crystal	space group	case	theory	result
Hg2Mg2S5Zn	R3m	-	DFT-PBEsol	lowest Γ-point phonon frequency excluding acoustic modes (imaginary reported as negative) 20.08 cm^-1
caesium hexafluorohafnate	P-3m1	-	DFT-r2SCAN	lowest Γ-point phonon frequency excluding acoustic modes (imaginary reported as negative) 58.46 cm^-1; mean phonon thermal conductivity κph at a temperature of 300 K 0.850 W m-1 K-1; lattice contribution to the thermal conductivity normal to the c axis at 300 K 0.867 W m-1 K-1; c-axis lattice thermal conductivity at 300 K 0.815 W m-1 K-1; mean phonon thermal conductivity κph at 300 K, excluding phonon-isotope scattering 0.850 W m-1 K-1
F6In2RbY	R3	at 3 gigapascals	DFT-r2SCAN	lowest Γ-point phonon frequency excluding acoustic modes (imaginary reported as negative) 47.87 cm^-1
WF3	C2/m	+2.4% biaxial strain in the (001) plane	rVV10	lowest Γ-point phonon frequency excluding acoustic modes (imaginary reported as negative) 169.5 cm^-1
CdHg2Te4Zn	P-4m2	-2% biaxial strain parallel to (110)	Stillinger-Weber (force field)	lowest Γ-point phonon frequency excluding acoustic modes (imaginary reported as negative) 37.32 cm^-1
LaSeO3F	P21/m	-	DFT-r2SCAN	lowest Γ-point phonon frequency excluding acoustic modes (imaginary reported as negative) 35.64 cm^-1
InSnZn	P4/nmm	-	PET-OMAD-S (machine-learned potential)	lowest Γ-point phonon frequency excluding acoustic modes (imaginary reported as negative) 24.60 cm^-1
NiAs-type titanium(II) selenide	P63/mmc	+2% biaxial strain parallel to (11-20)	HISS	lowest Γ-point phonon frequency excluding acoustic modes (imaginary reported as negative) 170.6 cm^-1
As4Ga5In2P3	R3m	-	PET-OMAD-S (machine-learned potential)	lowest Γ-point phonon frequency excluding acoustic modes (imaginary reported as negative) 29.62 cm^-1
Al4NiPtRh2	R-3m	+1.5% shear, axes [1-100] and [0001]	MACE-MPA-0 (machine-learned potential)	lowest Γ-point phonon frequency excluding acoustic modes (imaginary reported as negative) 86.63 cm^-1
BiIn2Ni4SbTi4	I-4	-1% biaxial strain parallel to (001)	DFT-HSE06	lowest Γ-point phonon frequency excluding acoustic modes (imaginary reported as negative) 93.33 cm^-1
Cd2SeTe4Zn3	R3m	-	DFT-PBEsol	lowest Γ-point phonon frequency excluding acoustic modes (imaginary reported as negative) 24.82 cm^-1; mean phonon thermal conductivity κph at a temperature of 300 K 5.357 W m-1 K-1; lattice contribution to the thermal conductivity normal to the c axis at 300 K 5.805 W m-1 K-1; mean phonon thermal conductivity κph at 300 K, excluding phonon-isotope scattering 5.473 W m-1 K-1